Simulation summary

| Compound | Symmetry | System | Method | Remark | Result |
|---|---|---|---|---|---|
| In3N2P | Imm2 | (100) surface, 3.7 Å film | DFT-HSE06 | - | theoretical band gap 2.32 eV |
| Ga6P5Sb | Cm | In substituting for Ga (site 1 of 4), 1 in 18 | DD-r2SCANH | - | theoretical widest gap near the Fermi level 1.185 eV; theoretical gap between filled and empty levels 1.185 eV |
| KGdTe4 | P4/nbm | (100) face, d_slab = 10.1 Å | HSE12s | - | theoretical band gap 1.42 eV |
| BaPt2Zn4 | - | (100) surface slab, ~8 Å thick, indexed on the ordered crystal's axes, outermost Zn replaced by Cd | DFT-HSE06 | - | theoretical band gap 0.00 eV |
| GaAl4As4Sb | Cm | - | DFT-PBEsol | - | volume 24.1 Å³/atom |
| KAgOsCl6 | P312 | Se_Cl, substitution level 1/18 | DFT-PBEsol | - | net spin moment of the cell 5 μB; largest spin moment on one atom 1.075 μB |
| RbTe | P-62m | neutral H_i, 36-atom simulation cell | DFT-HSE06 | - | theoretical gap between filled and empty levels 0.000 eV |
| MgLaRhSi2 | I-4m2 | Ge_Si, substitution level 1/10 | DFT-r2SCAN | - | lattice constant a 4.174 Å; lattice constant c 10.88 Å; mean distance from the doped site to its 5 nearest neighbours 2.604 Å; change in volume per atom 0.516 % |
| Y2PdCuAl4 | Amm2 | Au_Cu, substitution level 1/4 | DFT-HSE06 | - | density of states within about 0.4 eV of the Fermi level 0.239 states/eV per atom |
| Sn5CGe4 | I-4 | - | PET-MAD-S 1.6 (machine-learned potential) | - | shear modulus (Hill average) 31.91 GPa; Young's modulus (Hill average) 81.70 GPa; elastic constant C11 98.11 GPa; elastic constant C12 40.02 GPa; elastic constant C13 46.80 GPa; elastic constant C33 93.61 GPa |
| SrSc2O4 | Fd-3m | neutral v_Sc, 56-atom host supercell, chemical potentials taken from the elemental phases | MACE-MPA-0 (machine-learned potential) | - | formation energy 11.49 eV |
| Pt9Ag5Au | Cm | - | EAM (force field) | - | shear modulus (Hill average) 51.16 GPa; Young's modulus (Hill average) 141.1 GPa; highest zone-centre vibration of the computed cell 191.0 cm⁻¹; energy of mixing from Pt3Au2 and Pt3Ag2 in the R-3m structure -3.626 meV/atom; Poisson's ratio (Hill average) 0.379; longitudinal speed of sound in a polycrystal 3.830 km/s |
| MgSiO3 post-perovskite | - | Be_Mg, substitution level 1/6 | DFT-r2SCAN | - | lattice constant a 2.667 Å; lattice constant b 9.103 Å; lattice constant c 6.726 Å; mean distance from the doped site to its 8 nearest neighbours 2.140 Å; change in volume per atom 0.712 % |
| pseudo-hollandite TlCr5S8 | - | neutral v_Cr (site 3 of 3), 28-atom simulation cell | DFT-HSE06 | not the ground state; doubtful: the k-points may have missed a band edge, or a crossing of bands | theoretical gap between filled and empty levels 0.190 eV |
| Ga2TeSe4 | C2/m | - | DFT (LDA) | - | volume 24.9 Å³/atom |
| Pt5S4Se5Te | P3m1 | - | r2SCAN0 | doubtful: the k-points may have missed a band edge, or a crossing of bands | theoretical widest gap near the Fermi level 1.041 eV; theoretical gap between filled and empty levels 1.041 eV |
| ZrPt2S2Se4 | Cm | atomically thin sheet, 1-layer slab | DFT (LDA) | doubtful | electron affinity 4.97 eV |
| SrTiVO5 | C2/c | La_Sr, substitution level 1/4 | DFT-PBEsol | - | substitution energy -0.52 eV |
| KLiZnO2 | C2/m | - | HISS | - | theoretical band gap 4.78 eV |
| Bi3AsTe3 | P21/m | (010) surface, 8.6 Å film | DFT-PBEsol | - | electron affinity 4.60 eV |
| eta-Fe5Si3 | - | Rh_Si, 16.7% Rh substitution | HISS | - | density of states within about 0.4 eV of the Fermi level 0.233 states/eV per atom; spin polarisation near the Fermi level -30.89 %; net spin moment of the cell 27.68 μB; largest spin moment on one atom 3.204 μB |
| Zr3Pt4Si4 | C2/m | - | HSEsol | - | density of states within about 0.4 eV of the Fermi level 0.224 states/eV per atom |
| Na2NiPbO4 | P2/m | neutral v_Na (site 1 of 2), 32-atom host supercell, chemical potentials taken from the elemental phases | r2SCAN+rVV10 | doubtful: it includes the strain energy of another functional's geometry | formation energy 3.20 eV |
| ScAuGa | P-6m2 | - | DFT-PBEsol | - | density of states within about 0.4 eV of the Fermi level 0.524 states/eV per atom |